When a surface Mo atom (bonded to 10 Mo, and to C and Al of the adsorbate; 0.1 Å above the adsorbate-free surface's top heavy atom) beside reacted AlEt3 (split into C4H10Al (on Mo) and C2H5 (on Mo)) on bare Mo(110) slab (surface concentration Γ = 0.89 nm⁻²) is calculated with PBEsol ΔSCF on r²SCAN+rVV10 geometries (remark: its lab check passed, but had no case like this; other products may be lower), the core-level Mo 3d5/2 binding energy (from the Fermi level, calibrated to one measured line) is 227.79 eV and the core-level Mo 3d5/2 binding-energy shift (relative to the substrate's own line) is -0.11 eV.